When a Ga atom (bonded to 5 O at 1.90 to 2.10 Å) in amorphous Ga-Zn oxide (Ga:Zn = 2:1) (defect-free, quenched sample 6) is calculated with r²SCAN with semicore states (remark: such values missed their lab check; a learned potential made the glass), the ⁷¹Ga quadrupolar coupling constant C_Q is -6.8 MHz.
When a Ga atom (bonded to 4 O at 1.77 to 1.93 Å) in non-crystalline Ga-Zn oxide of metal composition Ga:Zn = 5:1 (undefected host, quenched structure no. 3) is calculated with LAK on r²SCAN geometries (remark: such values missed their lab check; a learned potential made the glass), the ⁷¹Ga quadrupolar coupling constant C_Q is -33.0 MHz.